rhombohedral MoNbCN [R3m] by GGA-PBE → electronic density of states near the Fermi level (within about 0.2 eV) 0.394 states/eV per atom
TlInSb2 [P4/mmm], on the lattice of TlInBi2 by r²SCAN → electronic density of states near the Fermi level (within about 0.2 eV) 0.423 states/eV per atom, Fermi-surface average of v_F 8.413 10⁵ m/s
trigonal TaMoN [P3m1] by PW91 → electronic density of states near the Fermi level (within about 0.2 eV) 0.618 states/eV per atom, Fermi-surface average of v_F 5.529 10⁵ m/s
hexagonal Cr4AlGeC2 [P-6m2] by GGA-PBE → electronic density of states near the Fermi level (within about 0.2 eV) 0.900 states/eV per atom
rhombohedral GaAlNSb [R3m] by rev-vdW-DF2 → electronic density of states near the Fermi level (within about 0.2 eV) 0.245 states/eV per atom
trigonal NbWSSe3 [P3m1], biaxial ε_∥ = +1%, (0001) plane by r²SCAN+rVV10 → electronic density of states near the Fermi level (within about 0.2 eV) 0.481 states/eV per atom
monoclinic HfSi3C2Ge2 [Pm] by GGA-PBE → electronic density of states near the Fermi level (within about 0.2 eV) 0.106 states/eV per atom
RuNiGeSi [Pmn21] by DFT-LDA (remark: doubtful) → electronic density of states near the Fermi level (within about 0.2 eV) 0.116 states/eV per atom
monoclinic TiNb2TaC4 [P2/m] by GGA-PBEsol → electronic density of states near the Fermi level (within about 0.2 eV) 0.340 states/eV per atom, G_Hill 218.0 GPa, Young's modulus (Voigt–Reuss–Hill average) 530.9 GPa, ν_VRH 0.218, longitudinal wave velocity of the polycrystalline aggregate 8.216 km/s, S-wave velocity of the polycrystalline material 4.936 km/s
SnB2CGe [Ima2], at 9 GPa by LAK → electronic density of states near the Fermi level (within about 0.2 eV) 0.142 states/eV per atom
PdNiGe2 [P21/m], -1.5% biaxial strain in the (010) plane by GGA-PBEsol → electronic density of states near the Fermi level (within about 0.2 eV) 0.337 states/eV per atom, E_strain 3.401 meV/atom, average in-plane normal stress (+ tensile, − compressive) -2.128 GPa
monoclinic Cd5S2Se3 [C2/m], +6.75% shear, axes [100] and [010] by GGA-PBEsol (remark: doubtful) → electronic density of states near the Fermi level (within about 0.2 eV) 0.131 states/eV per atom